We ran DD-PBE0 on the N_O defect in amorphous InGaZnO4 with a low mass density of 5.53 g cm⁻³ (O site, original bond lengths Ga–O 1.90 Å, Zn–O 2.02 and 2.12 Å, In–O 2.11 Å, E_F at the CBM, referenced to ½N2 and ½O2) (remark: a learned potential made the glass; not checked against measurements, and a related check on crystals missed; a single hole may be bound too weakly; one site in one model) and found that its defect formation energy, q = 0 is 4.99 eV. When CH3CH(CH)OH adsorbed on the Co (0001) facet is calculated with optB88-vdW//rev-vdW-DF2 (remark: the same calculation in rev-vdW-DF2 missed its lab check), the ΔE_form with CH4, H2O and H2 gases as the energy reference is 2.45 eV. When COOH adsorbed on Si-terminated t-WSi2(112) is calculated with RPBE//rev-vdW-DF2 (remark: the same calculation in rev-vdW-DF2 missed its lab check), the ΔE_form with H2O, CH4 and H2 gases as the energy reference is 2.10 eV. We ran r2SCAN+rVV10//rev-vdW-DF2 on Ta(NH)Cl2 adsorbed on the N termination of epsilon-TaN(10-11) (remark: the same calculation in rev-vdW-DF2 missed its lab check; some starts fell apart, so it may be short-lived) and found that its ΔE_form (ref. Ta(s), HCl(g), NH3(g), H2(g)) is -6.05 eV. When N_O in amorphous Ga-Zn oxide (Ga:Zn = 1:2) (O site with Ga–O = 1.92 Å and Zn–O = 1.96, 1.99, 2.09 Å before defect formation, E_F = E_CBM, chemical potentials from ½N2 and ½O2) is calculated with HSE (remark: a learned potential made the glass; not checked against measurements, and a related check on crystals missed; one site in one model), the defect formation energy, q = +1 is 5.83 eV and the defect formation energy, q = -1 is 3.04 eV. When SiIN(C(CH3)(NCH(CH3)2))(CH(CH3)2) adsorbed on Co/Si-terminated CoSi(100) is calculated with optB88-vdW//rev-vdW-DF2 (remark: the same calculation in rev-vdW-DF2 missed its lab check), the formation energy, gas references CH4, NH3, SiH4, HI and H2 is 3.06 eV. We ran optB88-vdW//rev-vdW-DF2 on SiF2I adsorbed on the (10-12) facet of TaSi2 with Si as the terminating layer (remark: the same calculation in rev-vdW-DF2 missed its lab check) and found that its formation energy ΔE_f with respect to gaseous HF, SiH4, HI and H2 is -4.29 eV. We ran r²SCAN on oxygen interstitial (O_i) in amorphous In-Ga oxide with In:Ga = 2:1 (Fermi energy at the conduction band edge, ½O2 reference, site relaxing to an O–O peroxide dimer in the 0 charge state, with Ga at 1.86 Å and In at 2.17 Å on one end, two In at 2.22 and 2.52 Å on the other) (remark: a learned potential made the glass; not checked against measurements, and a related check on crystals missed; a single hole may be bound too weakly; one site in one model; includes a lasting rearrangement of the glass; a lower form of another sort isn't counted; the holes would rather be in the valence band) and found that its defect formation energy, q = -1 is 0.61 eV. We ran r2SCAN+rVV10//rev-vdW-DF2 on Ru(cyclo[C(CHCH3)CHCHCHCH]) adsorbed on Al-terminated RuAl(100) precovered with 7.4 Al per nm² (slab area 1.07 × 10⁻¹⁴ cm² per cell) (remark: the same calculation in rev-vdW-DF2 missed its lab check on clean surfaces) and found that its formation energy E_f with respect to solid ruthenium and gaseous CH4 and H2 is 5.98 eV and its weakening of adsorption relative to the clean surface (positive if weaker) is -1.78 eV. We ran rev-vdW-DF2 on Ti(N(CH3)2)2(NH2)Cl2 adsorbed on N/Ti-terminated TiN(100) (remark: this method missed its lab check) and found that its E_f [Ti(s)/CH4(g)/NH3(g)/HCl(g)/H2(g) references] is -4.02 eV. When cyclo[C(CH2CH3)(SiCl)CHCHCHCH] adsorbed on Ni/Si-terminated NiSi(010) (axes b < a < c) is calculated with rev-vdW-DF2 (remark: this method missed its lab check), the formation energy ΔE_f with respect to gaseous CH4, SiH4, HCl and H2 is 3.84 eV. We ran rev-vdW-DF2 on Al(CH3)2 adsorbed on the Ru (10-11) facet (remark: this method missed its lab check; some starts fell apart, so it may be short-lived) and found that its formation energy E_f with respect to solid aluminum and gaseous CH4 and H2 is -0.77 eV. When oxygen interstitial close to the amorphous SiO2/amorphous InGaZnO4 interface (3.0 Å into the amorphous InGaZnO4 from interface 2, bonded to 1 In + 1 O at charge +1, bonded to 3 In at charge -2, Fermi level at the VBM of amorphous InGaZnO4, against O2 molecules) is calculated with r²SCAN (remark: one site in one model; not checked against measurements), the formation energy (q = -1) is 2.29 eV. We ran r2SCAN+rVV10//rev-vdW-DF2 on Ti(CH2) adspecies on the Si termination of C54 TiSi2(111) (remark: the same calculation in rev-vdW-DF2 missed its lab check) and found that its formation energy E_f with respect to solid titanium and gaseous CH4 and H2 is 0.36 eV. When V_O defect in the interface region of a-Al2O3 on a-InGaZnO4 (3.8 Å deep in amorphous InGaZnO4 measured from interface 1, site bonded to 3 Ga atoms, Fermi level at its own VBM, O2 molecules as reservoir) is calculated with HISS (remark: one site in one model; not checked against measurements), the formation energy (q = 0) is 4.82 eV. When an O vacancy close to the interface between SiO2 and 4H-SiC(1-100) (3.2 Å into the amorphous SiO2 from interface 2, at a site bonded to 2 Si, Fermi level at the VBM of 4H-SiC, against O2 molecules) is calculated with r²SCAN (remark: one site in one model; not checked against measurements), the formation energy (q = +1) is 7.19 eV and the formation energy (q = 0) is 6.35 eV.